Calculated properties

Within r²SCAN, cubic In4 N3 P1 in P-43m is found to have a maximum phonon frequency at Γ (simulation cell) of 499.5 cm⁻¹ and a mixing enthalpy with respect to F-43m InP and F-43m InN of 131.2 meV/atom.

cubic titanium(IV) nitride (Ti3N4) in I-43d (keeping the Zr3N4 lattice) was studied in LDA, where its calculated lowest direct band-gap energy E_dir equals 0.497 eV.

Within GGA-PBEsol, rhombohedral ordered MgSe0.75Te0.25 in R3m is found to have an average electron effective mass of 0.18 m_0.

SrCuCl4 in I4/mcm was studied in HSEsol (remark: not the ground state), where its net magnetization equals 0.17 μB per atom.

Within r²SCAN, tetragonal Bi1 Ta1 Ti2 in P4/mmm (remark: without LO-TO splitting) is found to have a highest-frequency Γ mode without LO–TO splitting of 239 cm⁻¹.

Within GGA-PBEsol, orthorhombic Cd4 S2 Se3 Zn1 in Imm2 (remark: without LO-TO splitting) is found to have a highest-frequency Γ mode without LO–TO splitting of 282 cm⁻¹.

orthorhombic Lu1 O3 in Cmcm ((001) plane strained biaxially by -1%) was studied in r²SCAN, where its a-axis lattice constant equals 3.819 angstrom, its unit cell dimension b equals 12.85 angstrom, its cell parameter along the c axis equals 3.620 angstrom, its ρ_calc equals 8.335 g/cm^3, its mean nearest-neighbor separation equals 1.741 angstrom and its shortest center-to-vertex distance in the Lu coordination polyhedron equals 2.157 angstrom.

trigonal ordered MgS0.5Te0.5 in P3m1 was studied in PBEsol0+SOC, where its volume per atom equals 27.3 Å3/atom.

Within r²SCAN, monoclinic Al2 Li2 Se3 Te1 in C2 is found to have an average electron effective mass of 0.37 m_0.

Within HSE03, LaBiScAlO6 in R3 is found to have a volume per atom of 12.1 Å3/atom.

Within GGA-PBEsol, cubic Ca1 Cu4 Rh1 in F-43m (keeping the CaAgCu4 lattice) is found to have a density of states within about 0.2 eV of the Fermi energy of 0.425 states/eV per atom, a direction-averaged Drude plasma frequency of 3.342 eV and a ρ0λ averaged over transport directions of 16.52 10⁻¹⁶ Ω m².

rhombohedral Be1 Mn3 Se4 in R3m (keeping the BeZn3Se4 lattice) was studied in LDA, where its net magnetization equals 1.70 μB per atom.